Calculated properties

crystal; space group; system; functional; formation energy [eV]
Cu₂ScYO₂Se₂; P4mm; neutral Vac_Se (site 1 of 2), 32-atom host supercell, chemical potentials taken from the elemental phases; r²SCAN; 2.33